Calculated properties

Crystal  Space group  Case  Method  Result
Ca2RuRh3Si4  P-4m2  -  DFT (PBEsol)  density of states within about 0.4 eV of the Fermi level 0.386 states/eV per atom
GeSi2O6(001) slab  C2/c  9.0 Å film  r2SCAN meta-GGA  ionization energy 8.58 eV